Within DFT (r2SCAN), a tin-for-molybdenum substitution in MoSi$_{2}$ in I4/mmm, tetragonal (chemical potentials bounded by the elemental phases or spontaneous vacancy formation, competing compounds not considered) (remark: not checked against measurements; may not be converged with the cell's size) is found to have a dissolution energy of Sn from bulk Sn (Mo-rich) of 6.41 eV and a dissolution energy of Sn from bulk Sn (Si-rich) of 5.00 eV. O bound to the Sc vacancy in ScAl$_{3}$ in Pm$\bar{3}$m, cubic (O coordinated by 3 Al, vacancy formation energy included, O from H$_{2}$O releasing H$_{2}$, removed Sc referenced to elemental Sc) was studied in RPBE on rescaled r2SCAN geometries (remark: not checked against measurements), where its heat of solution without zero-point correction equals 1.78 eV and its E$_{sol}$ incl. r2SCAN ZPE equals 1.58 eV. A silicon-for-carbon substitution in W$_{2}$C in P$\bar{3}$1m, trigonal (energetically preferred inequivalent site, rich-limit μ set by the bulk elements or by vacancies forming spontaneously, secondary compounds excluded) was studied in DFT (r2SCAN) (remark: not checked against measurements), where its dissolution energy of Si from bulk Si (W-rich) equals 3.34 eV and its dissolution energy of Si from bulk Si (C-rich) equals 3.42 eV. A nickel-for-tantalum substitution in TaSi$_{2}$ in P6$_{2}$22, hexagonal was studied in optB86b-vdW on r2SCAN geometries (remark: not checked against measurements), where its heat of solution of nickel (references: bulk Ni and bulk Ta) equals 2.14 eV.